First-principles data

HSE run on Sr3Ga2P4 in C2/c finished: calculated band gap = 1.78 eV
r²SCAN run on (101̄1) UHg₂ surface in P6/mmm, thickness t = 9.8 Å finished: calculated band gap = 0.00 eV